one-shot HSE06 on r2SCAN+rVV10 orbitals and geometries gives a slab model of the tetragonal Hf0.5Zr0.5O2 (101) surface (P42/nmc, free-standing, 6 cation layers) (indexed on a 3.6 × 3.6 × 5.2 Å cell, Hf and Zr in alternate planes, bare, doped with 1 La for Hf and 1 F for O per 45 Å² cell, dopants in the second cation layer) (remark: not checked against measurements; includes a move of the F to the surface) a La solution energy with hexagonal La2O3 and HF as sources and monoclinic HfO2 and H2O as sinks of -1.159 eV per La.